## brookite-type TiO₂ in which hafnium replaces 1 of the titanium atoms in 16 formula units, zero applied stress
PBEsol results
remark: the same calculation in r2SCAN+rVV10 missed its lab check; these methods wrongly put other TiO2 phases below rutile; the brookite cell's phonons weren't tested
energy difference ΔE relative to the rutile structure: -42.9 meV per formula unit

## brookite TiO2 with 2 In for Ti and 1 O vacancy in 8 formula units, lowest arrangement found, stress-free
PBEsol results
remark: the same calculation in r2SCAN+rVV10 missed its lab check; these methods wrongly put other TiO2 phases below rutile; the brookite cell's phonons weren't tested
energy difference ΔE relative to the rutile structure: -7.9 meV per formula unit

## anatase TiO₂ supercell of 8 formula units with 4 Ti replaced by Sc and 2 O vacancies, relaxed to zero stress, lowest-energy configuration sampled
PBEsol results
remark: the same calculation in r2SCAN+rVV10 missed its lab check; the rutile cell is probably only metastable; the anatase cell is partly reconstructed; these methods wrongly put other TiO2 phases below rutile
energy difference ΔE relative to the rutile structure: -307.7 meV per formula unit

## anatase TiO2 with 1 Lu for Ti and 1 F for O in 8 formula units, lowest arrangement found, stress-free
HSE06 on r2SCAN+rVV10 geometries results
remark: the same calculation in r2SCAN+rVV10 missed its lab check; these methods wrongly put other TiO2 phases below rutile
energy difference ΔE relative to the rutile structure: -96.8 meV per formula unit

## brookite-phase TiO₂ with 1 beryllium substituted for titanium and 1 oxygen vacancy for every 16 formula units, relaxed to zero stress, lowest-energy configuration sampled
LDA results
remark: the same calculation in r2SCAN+rVV10 missed its lab check; the rutile cell is partly reconstructed; the rutile cell can't hold a distortion that may lower it; the brookite cell is partly reconstructed; these methods wrongly put other TiO2 phases below rutile; the brookite cell's phonons weren't tested
energy difference ΔE relative to the rutile structure: -12.1 meV per formula unit

## α-PbO₂-like TiO₂ with 4 O → F and 1 Ti vacancy per 16-formula-unit cell, relaxed to zero stress, lowest-energy configuration sampled
r2SCAN+rVV10 results
remark: this method missed its lab check; these methods wrongly put other TiO2 phases below rutile; the α-PbO2-type cell's phonons weren't tested
energy difference ΔE relative to the rutile structure: -21.8 meV per formula unit

## brookite-type TiO₂ in which tin replaces 1 of the titanium atoms in 16 formula units, zero applied stress
PBEsol results
remark: the same calculation in r2SCAN+rVV10 missed its lab check; these methods wrongly put other TiO2 phases below rutile; the brookite cell's phonons weren't tested
energy difference ΔE relative to the rutile structure: -30.8 meV per formula unit

## anatase TiO₂ co-doped with 2 Al substituting for Ti and 2 interstitial Li per 8 formula units, relaxed to zero stress, lowest-energy configuration sampled
HSE06 on r2SCAN+rVV10 geometries results
remark: the same calculation in r2SCAN+rVV10 missed its lab check; these methods wrongly put other TiO2 phases below rutile
energy difference ΔE relative to the rutile structure: -126.7 meV per formula unit